DFT results

PtC2O2Cl2 (space group P-1)
functional: r2SCAN+D4
mass density: 3.75 g/cm^3
E_compound − E_competing phases: 98 meV/atom

InAg3Tl2Te4 (space group Pmc2_1)
functional: r2SCAN+rVV10
mass density: 7.62 g/cm^3
E_compound − E_competing phases: 41 meV/atom
atomisation energy per atom: 2.94 eV atom⁻¹

SnVMn2 (space group Fm-3m)
functional: PBEsol
mass density: 8.86 g/cm^3
density of states at the Fermi level: 0.64 per eV per atom

AuCuSr2As2 (space group Pmm2)
functional: r2SCAN+rVV10
mass density: 6.94 g/cm^3
E_compound − E_competing phases: 32 meV/atom
atomisation energy per atom: 3.96 eV atom⁻¹
density of states at the Fermi level: 0.18 per eV per atom

Pa2BaO6 (space group P-62m)
functional: r²SCAN
mass density: 9.49 g/cm^3
atomisation energy per atom: 6.92 eV atom⁻¹

Mo9Ti2Zr5Si2 (space group P3m1)
functional: PBE
mass density: 7.70 g/cm^3
E_compound − E_competing phases: 109 meV/atom
atomisation energy per atom: 6.21 eV atom⁻¹
density of states at the Fermi level: 0.83 per eV per atom

Cs4Pb4Sn5 (space group I4mm)
functional: r²SCAN
mass density: 5.34 g/cm^3
E_compound − E_competing phases: 3 meV/atom
atomisation energy per atom: 2.64 eV atom⁻¹

CsAuO2 (space group Im-3m)
functional: r²SCAN
mass density: 7.31 g/cm^3
E_compound − E_competing phases: 263 meV/atom
atomisation energy per atom: 3.08 eV atom⁻¹

Ti2S (space group P4/nmm)
functional: PBE
mass density: 4.40 g/cm^3
E_compound − E_competing phases: 190 meV/atom
atomisation energy per atom: 5.45 eV atom⁻¹
density of states at the Fermi level: 0.68 per eV per atom
observed: Ti2S (Pnnm): density = 4.8 g/cm³

CoO(OH) (space group Pmn21), no spin
functional: r2SCAN+U
mass density: 5.58 g/cm^3
observed: CoO(OH) (R-3m): density = 4.6 g/cm³

Rh6LiSiP3 (space group P-6m2)
functional: r²SCAN
mass density: 8.25 g/cm^3
atomisation energy per atom: 5.31 eV atom⁻¹
density of states at the Fermi level: 0.40 per eV per atom

Co3Fe3Hf2Si4 (space group P6/mmm)
functional: r²SCAN
mass density: 8.78 g/cm^3
E_compound − E_competing phases: 61 meV/atom
atomisation energy per atom: 5.47 eV atom⁻¹
density of states at the Fermi level: 0.28 per eV per atom